Computed values

r2SCAN+rVV10 predicts that thallium manganese plutonium selenide (TlMnPuSe$_3$) (Cmcm, no. 63) has a hole mass parallel to the c-axis of 2.8 m₀ and a hole eff. mass (a direction) of 30 m₀.

r²SCAN predicts that Cl$_2$F$_4$K$_2$Ru (C2/m, no. 12) has a hole effective mass at 4° from the c* axis of 28 m₀ and an effective hole mass parallel to b of 35 m₀.

r2SCAN+U gives La4Co3MnO12 (P-1) a valence-band hole effective mass at an angle of 9° to the reciprocal axis a* of 0.28 m₀, an effective mass of holes at 9° to the b-axis of 0.48 m₀ and a hole effective mass at 2° from the c* axis of 1.9 m₀.

r2SCAN+rVV10 predicts that potassium actinium indium sulfide (K$_3$Ac$_2$InS$_6$) (C2/m, no. 12) has a hole effective mass at 4 degrees from the crystallographic a direction of 3.5 m₀, an effective hole mass parallel to b of 3.6 m₀ and a hole effective mass at 4° from the c* axis of 7.7 m₀.

r2SCAN+rVV10 gives AsBBa$_3$S$_7$ (Pnma, no. 62) an effective hole mass parallel to b of 0.51 m₀, a hole mass parallel to the c-axis of 15 m₀ and a hole eff. mass (a direction) of 19 m₀.

r2SCAN+rVV10 gives Br$_8$Ca$_2$NaSb (P2/m, no. 10) a hole effective mass at 18° from the c* axis of 0.69 m₀, a hole effective mass at 18 degrees from the crystallographic a direction of 2.3 m₀ and an effective hole mass parallel to b of 2.9 m₀.

r2SCAN+rVV10 predicts that Ba$_2$GeP$_2$ (P2$_1$/c, no. 14) has a m$_h$* (⊥ bc plane) of 0.65 m₀, a hole mass parallel to the c-axis of 1.3 m₀ and an effective hole mass parallel to b of 2.9 m₀.

r2SCAN+rVV10 predicts that BaCuLaSSe$_2$ (Cmcm, no. 63) has a hole eff. mass (a direction) of 0.87 m₀, an effective hole mass parallel to b of 1.1 m₀ and a hole mass parallel to the c-axis of 2.5 m₀.

r2SCAN+U gives barium cobalt fluoride (Ba$_2$CoF$_6$) (P$\bar{1}$, no. 2) a hole effective mass m$_h$* at 7° to the [1$\bar{1}$0] axis of 39 m₀ and a hole effective mass m$_h$* at 7° to the [110] axis of 50 m₀.

r²SCAN predicts that AgBiS2 (R-3m) has a m$_h$* (ab plane) of 0.32 m₀ and a hole mass parallel to the c-axis of 0.37 m₀.

r2SCAN+U predicts that NiO$_6$PbTe (P$\bar{3}$1c, no. 163) has a m$_h$* (ab plane) of 7.0 m₀ and a hole mass parallel to the c-axis of 2.0 m₀.

r2SCAN+rVV10 gives monoclinic UAg2LiCl8 (P2/m, #10) a hole effective mass m$_h$* at 13° to the [101] axis of 5.5 m₀, an effective hole mass parallel to b of 7.2 m₀ and a hole effective mass m$_h$* at 10° to the [10$\bar{1}$] axis of 32 m₀.

r2SCAN+rVV10 gives AtBr$_4$Cs (C2/c, no. 15) a hole effective mass at 5° from the c* axis of 2.1 m₀, a hole effective mass at 5 degrees from the crystallographic a direction of 4.2 m₀ and an effective hole mass parallel to b of 5.4 m₀.

r2SCAN+rVV10 predicts that potassium lanthanum yttrium sulfide (K$_3$La$_2$YS$_6$) (C2/m, no. 12) has a hole eff. mass (a direction) of 1.1 m₀, an effective hole mass parallel to b of 1.1 m₀ and an effective hole mass along the ab-plane normal of 3.9 m₀.

r2SCAN+rVV10 gives Cl$_6$Ge$_2$KNa (C2/c, no. 15) a hole effective mass at 5 degrees from the crystallographic a direction of 0.88 m₀ and a hole effective mass at 5° from the c* axis of 6.2 m₀.

r²SCAN predicts that AcIn(PO4)2 (P-3) has a m$_h$* (ab plane) of 2.4 m₀ and a hole mass parallel to the c-axis of 2.1 m₀.

r²SCAN gives Sr3CdF8 (I4/mmm) a m$_h$* (ab plane) of 4.2 m₀ and a hole mass parallel to the c-axis of 11 m₀.

r2SCAN+rVV10 gives AgLaSSe$_2$Sr (Cmcm, no. 63) a hole eff. mass (a direction) of 0.92 m₀, an effective hole mass parallel to b of 1.3 m₀ and a hole mass parallel to the c-axis of 1.6 m₀.

r2SCAN+rVV10 predicts that B$_2$K$_2$Se$_7$ (C2/c, no. 15) has a m$_h$ at 9° to [001] of 1.0 m₀, an effective hole mass parallel to b of 1.6 m₀ and a valence-band hole effective mass at an angle of 9° to the reciprocal axis a* of 6.4 m₀.

r2SCAN+U gives Cu2FeO2(BO3) ludwigite a hole effective mass m$_h$* at 9° to the [10$\bar{1}$] axis of 1.9 m₀, a valence-band hole effective mass at an angle of 26° to the reciprocal axis a* of 2.1 m₀ and an effective hole mass parallel to b of 3.4 m₀.

r2SCAN+rVV10 predicts that NaAgPuI6 (P312) has a m$_h$* (ab plane) of 2.0 m₀ and a hole mass parallel to the c-axis of 1.3 m₀.

r2SCAN+U predicts that rhombohedral UAg2Br6 (R-3, #148) has a m$_h$* (ab plane) of 2.8 m₀ and a hole mass parallel to the c-axis of 8.6 m₀.

r²SCAN gives LiBa3RuO6 (R-3c) a m$_h$* (ab plane) of 18 m₀ and a hole mass parallel to the c-axis of 14 m₀.

r2SCAN+rVV10 predicts that Br$_6$CuKTe (C2, no. 5) has a hole effective mass at 2 degrees from the crystallographic a direction of 3.7 m₀, an effective hole mass parallel to b of 10 m₀ and a hole effective mass at 2° from the c* axis of 40 m₀.

r²SCAN gives RbPuO3(SeO3) (P1) a m$_h$ at 6° to [001] of 3.2 m₀ and a valence-band hole effective mass at an angle of 6° to the reciprocal axis a* of 4.9 m₀.

r²SCAN gives HoWO4Cl (C2/m) a hole mass parallel to the c-axis of 0.57 m₀.

r²SCAN gives 6H-BaO$_3$Tc a m$_h$* (ab plane) of 3.9 m₀ and a hole mass parallel to the c-axis of 4.2 m₀.

r2SCAN+U+rVV10 gives vanadium chloride (V$_3$Cl$_8$) (C2/m, no. 12) an effective hole mass parallel to b of 8.3 m₀ and a hole eff. mass (a direction) of 8.4 m₀.

r2SCAN+rVV10 predicts that NaOH·H$_2$O (Pbca, no. 61) has a hole eff. mass (a direction) of 6.9 m₀, a hole mass parallel to the c-axis of 10 m₀ and an effective hole mass parallel to b of 29 m₀.

r2SCAN+rVV10 gives strontium europium bromide (SrEuBr$_4$) (P2/m, no. 10) an effective hole mass parallel to b of 21 m₀.

r2SCAN+rVV10 predicts that Au$_2$BaSSe$_3$Sn (P1, no. 1) has a hole effective mass m$_h$* at 3° to the [110] axis of 0.31 m₀, a hole effective mass m$_h$* at 5° to the [011] axis of 0.54 m₀ and a hole effective mass m$_h$* at 5° to the [101] axis of 1.8 m₀.

r²SCAN gives F$_3$NPr$_2$ (C2/m, no. 12) an effective hole mass parallel to b of 0.76 m₀ and a hole mass parallel to the c-axis of 14 m₀.